r2SCAN+rVV10 run on (11-20)-oriented BaGeOsO6 surface (P312, no. 149), d_slab = 5.2 Å (remark: doubtful: it includes the strain energy of another functional's geometry) finished: surface energy γ = 0.50 J m⁻²